{"compound": "a-In–Ga–Zn–O with cation ratio In:Ga:Zn = 2:3:1", "system": "Ga atom (bonded to 4 O; 3.41 Å from the defect) at an O vacancy holding one H (charge +1; as H on metal; the missing O was bonded to 1 In and 2 Ga; nearest metals Ga at 1.8 Å, In at 1.9 Å, Ga at 2.8 Å, Ga at 3.3 Å and Ga at 3.4 Å)", "method": "r2SCAN meta-GGA", "remark": "such values missed their lab check; a learned potential made the glass", "⁷¹Ga quadrupolar coupling constant C_Q [MHz]": 21.5, "quadrupole asymmetry parameter η": 0.54}
{"compound": "amorphous ternary oxide containing indium and zinc in a mole ratio of 1 to 3", "system": "In atom (bonded to 5 O at 2.05 to 2.32 Å), defect-free quenched configuration #7", "method": "r2SCAN meta-GGA", "remark": "such values missed their lab check, which had only other elements; a learned potential made the glass", "¹¹⁵In nuclear quadrupole coupling constant (C_Q) [MHz]": -198, "quadrupole asymmetry parameter η": 0.48}
{"compound": "the aqueous cleavage of the Si-Ge bond of Si(GeH3)(OH)2-GeH3 (a cluster model of SiGe) by HF", "system": "6 further explicit waters, etchant at 1 mol/L, associative path", "method": "B3LYP-D4/C-PCM", "remark": "this method missed its lab check; ωB97M-V's barriers for Ge and SiGe are far above those from measured etch rates", "Gibbs free energy increase at 25 °C between the two points that define the ωB97M-V barrier [kJ mol⁻¹]": 60.2}
{"compound": "amorphous InGaZnO4 of low density (5.53 g/cm³)", "system": "O atom (bonded to 3 Ga; 3.15 Å from the defect) at an O vacancy with one H 4.3 Å away (charge +1; as H on metal; the missing O was bonded to 3 Ga and 1 Zn; the metals nearest to the vacant site are Ga at 2.1 Å, Zn at 2.2 Å, Ga at 2.4 Å, Ga at 2.5 Å and Ga at 3.1 Å)", "method": "HSE06 on r2SCAN geometries", "remark": "such values missed their lab check; a learned potential made the glass; the structure isn't a minimum in HSE06", "¹⁷O quadrupole coupling constant (C_Q) [MHz]": 5.67}
{"compound": "amorphous ternary oxide containing indium and gallium in a mole ratio of 1 to 5", "system": "In atom (bonded to 6 O; 3.87 Å from the defect) at an O vacancy (charge +2; the missing O was bonded to 3 Ga; nearest metals Ga at 1.4 Å, Ga at 2.2 Å, Ga at 2.4 Å, Ga at 3.4 Å and Ga at 3.5 Å)", "method": "r2SCAN meta-GGA", "remark": "not checked against measurements; a learned potential made the glass; the structure isn't a minimum in HSE06; includes a lasting rearrangement of the glass; without the cell's charged background, about 0.2 eV higher per unit of positive charge; with the core hole its sign may differ", "In 1s BE shift (initial state only) vs. mean In BE of the defect-free film [eV]": -0.19, "initial-state In 1s core-level binding energy shift relative to the same atom in the defect-free structure [eV]": 0.31}
{"compound": "elementary step Si3H8* → SiH3SiHSiH3* + H* on NiSi(111) (Ni/Si termination, PF3 precoverage 2.6 nm⁻²)", "system": "surface cell area 1.16 nm²", "method": "harmonic transition-state theory on RPBE//rev-vdW-DF2", "remark": "an adsorbed state may be short-lived; the reactant is unbound in this method, so this means little", "log10 of the rate constant of the forward reaction in s⁻¹ at 200 °C": 7.1, "log10 of the rate constant of the forward reaction in s⁻¹ at 300 °C": 8.0, "log10 of the rate constant of the forward reaction in s⁻¹ at 400 °C": 8.8}
{"compound": "reaction of F⁻ with SiH3-SiH3 in water breaking the Si-Si bond (cluster model of Si)", "system": "4 additional explicit water molecules, 1 M etchant, associative mechanism", "method": "ωB97M-V/C-PCM//B3LYP-D4", "remark": "this method missed its lab check; rough, as its top isn't a saddle", "overall free-energy barrier ΔG‡ (25 °C, largest climb from the reactants or any earlier minimum) [kJ mol⁻¹]": 81.4, "log10 of the Eyring rate constant per bond (s⁻¹) at 25 °C and 1 M etchant": -1.5}
{"compound": "wurtzite AlN", "space_group": "P63mc", "system": "B on Al's site next to Sc on Al's site, charge -1, spin 1/2, about C1 symmetry, nucleus: Al with 4 N at 1.82 to 1.90 Å, 3.25 Å from the atom with the most spin", "method": "DD-PBE0 on HSE06 geometries", "remark": "the isotropic part lacks core polarization", "isotropic component of the aluminum-27 hyperfine interaction [MHz]": 55.4, "²⁷Al anisotropic hyperfine constant b (A∥ = a + 2b) [MHz]": 2.03}